DFT results

formula  symmetry  case  theory  work function [eV]
AgPdCa4 (101) surface  No. 124  9.5 Å thin film  HISS  2.90
Mo6NbTaTi (100) surface  No. 42  9.1 Å thin film  r²SCAN  4.62
IrRu2Hf3 (101) surface  No. 123  9.2 Å thin film  HSE  3.40
AuNi2La2 (100) surface  No. 65  7.8 Å thin film  r2SCAN+rVV10  3.26
InPd2Sr (11-20) surface  No. 194  9.2 Å thin film  r2SCAN+SOC  3.55
Co2La2Ge2N (010) surface  No. 12  7.9 Å thin film  HSE  3.79
Cu7Rh3 (110) surface  No. 12  10.5 Å thin film  WC  4.63
Mo2N3 (010) surface  No. 8  4.3 Å thin film  optB88-vdW  4.12
CuHf3 (110) surface  No. 123  8.8 Å thin film  HSE  3.98
GaBa2AsP (100) surface  No. 59  4.3 Å thin film  r²SCAN  2.96
Ga2Au2MgSr (10-10) surface  No. 164  15.4 Å thin film  LDA  4.52
MnV2Ti (100) surface  No. 71  7.3 Å thin film  GGA-PBEsol  3.69